Computed values

PdPt2AgO6 (Cmmm, no. 65), ε_biax = +2.4% in the (001) plane, all other strains zero by WC → DOS near EF (about ±0.2 eV) 0.399 states/eV per atom
Cd2Be2SeTe3 (P3m1, no. 156) by B1WC → calculated band-gap energy 1.64 eV
C36H32O4 (P-1, no. 2), under 2 GPa pressure by r2SCAN+D3(BJ) → calculated band-gap energy 3.53 eV
Zr2Rh4FeNi (Cmmm) by MACE-MPA-0 (machine-learned potential) → volume per atom 15.3 Å³/atom
InAl5NAs5 (P3m1, no. 156) by r²SCAN → ρ 4.094 g/cm³, mean NN distance 2.372 angstrom, unit cell dimension a 3.918 angstrom, c 19.47 angstrom, ⟨dNN⟩ (N site, 4-fold coordination) 2.270 angstrom
Ca2RhZnO6 (C2/m, no. 12), under 10 GPa pressure by PBEsol+DMFT → calculated band-gap energy 0.00 eV
Au2PdIn (I4/mmm, no. 139) by optB86b-vdW → volume per atom 17.6 Å³/atom
BaPbTa2O6 (P4/mmm, no. 123), +2% equibiaxial strain in (001) by WC → calculated band-gap energy 0.00 eV
In5AlP3Sb3 (P3m1, no. 156) by GGA-PBEsol → E_f -0.11 eV atom⁻¹
PtGeTe (Pca21) by MACE-MPA-0 (machine-learned potential) → wavenumber of the lowest-lying optical phonon at the Brillouin zone centre (negative if imaginary) 74.41 cm-1
VGe2 (Fddd, no. 70) by PET-OMAD-S (machine-learned potential) → bulk modulus K 141 GPa
SrAgIn (P-62m, no. 189) by LDA → calculated band-gap energy 0.00 eV
Sn2Pb11Si (R3m, no. 160) by GGA-PBEsol → volume per atom 38.5 Å³/atom
W2N3Br3 (Pm, no. 6) by rVV10 → E_f -0.33 eV atom⁻¹
Ag3SO4F (P-43m, no. 215), -2.4% equibiaxial strain in (001) by HSE → calculated band-gap energy 2.54 eV
In2GaSbAs4 (I-42m, no. 121) by MACE-MPA-0 (machine-learned potential) → volume per atom 29.5 Å³/atom